First-principles data

Q: What does MS2 give for InGaAlAsSb2 (P1) (remark: doubtful: it includes the strain energy of another functional's geometry)?
A: The excess enthalpy over a mechanical mixture of Cm Ga2AlAsSb2 and Cm In2AlAsSb2 is -5.044 meV/atom.